Computed values

At the r2SCAN+rVV10 level, an isolated Ru adatom on Cu(111) whose top layer contains Pb at a fraction of 1/4 (remark: this method missed its lab check on metal adatoms; the adatom is metastable, as it's lower once it enters or rearranges the surface; functionals disagree on its spin; the added element's arrangement is assumed) shows an adatom adsorption energy E_ads (gas-phase atom as zero, negative if bound) of -4.062 eV.